According to DFT (r2SCAN), Ga diffusing interstitially in wurtzite beryllium oxide (No. 186) (path: the lowest for long-range travel within one plane, charge +1) (remark: a rival form or path lies close; not checked against measurements) has an Em(ΔV/V0 = -1.5%, hydrostatic strain) of 1.566 eV, an Em(ΔV/V0 = +1.5%, hydrostatic strain) of 1.447 eV, an activation energy for migration under -2% biaxial strain in the (001) plane of 1.500 eV, an activation energy for migration under +2% biaxial strain in the (001) plane of 1.607 eV, a minimum hopping barrier among orientations at ε = -1% under uniaxial stress σ ∥ [100] of 1.494 eV and a minimum hopping barrier among orientations at ε = +1% under uniaxial stress σ ∥ [100] of 1.569 eV.